Computed values

chalcopyrite ZnSiAs2 [I-42d], at 1 GPa by DD-RSH-CAM -> theoretical E<sub>g</sub> (direct) 1.764 eV [experiment: ZnSiAs2 (chalcopyrite, I-42d) at ambient pressure: smallest direct gap = 2.13 eV (298 K)]
NiCuTe [F-43m], -2% biaxial strain in the (001) plane by PBEsol -> lowest zone-center optical phonon frequency (negative if imaginary) 115.3 cm^-1
LaAgTe [P4/nmm] by r2SCAN -> ΔE<sub>f</sub> -1.0 eV per atom
BaLaP<sub>2</sub>Pd<sub>2</sub> [P-3m1], at 1.5 GPa by PET-MAD-S 1.6 (machine-learned potential) -> volume per atom 22 Å³/atom